Computed values

Calculations on ordered WGe$_{0.5}$Si$_{1.5}$ [Amm2] (under biaxial strain of -2.25% in the (001) plane, other dimensions fixed) with MACE-MPA-0 (machine-learned potential) yield a ΔE vs. the undeformed cell of 31.17 meV/atom and an average in-plane stress (σ$_{xx}$ + σ$_{yy}$)/2 (tensile > 0) of -16.81 GPa.
With r²SCAN, we obtain for a 2D sheet of SnZnTe$_2$ (remark: doubtful) a conduction band minimum below the vacuum level of 4.7 eV.
Calculations on TiTa$_2$MoCo$_8$ [P3m1] with GGA-PBEsol yield an electronic density of states near the Fermi level (within about 0.4 eV) of 1.458 states/eV per atom, a spin polarization around the Fermi energy of -7.16 % and a largest on-site spin moment of 0.620 μ_B.
Calculations on Lu$_2$InGaSe$_6$ [P$\bar{6}$m2] with GGA-PBEsol yield a volume of 26 A^3/atom.
Calculations on sibirskite (CaHBO$_3$) (-2% isotropic strain within the (001) plane) with GGA-PBE yield an effective mass of electrons of 0.53 m_e.
Calculations on YSc$_2$InN$_4$ [Pmm2] with GGA-PBE yield a harmonic mean of the directional hole effective masses of 0.373 m_e.
With GGA-PBE, we obtain for Sr2ScMnO5F [Pmmm] (remark: not the ground state) a calculated bandgap of 0.0 eV.
Calculations on trigonal In4TeSeS2 [No. 156] with PBE+D3(BJ) yield a bulk modulus B of 28 GPa.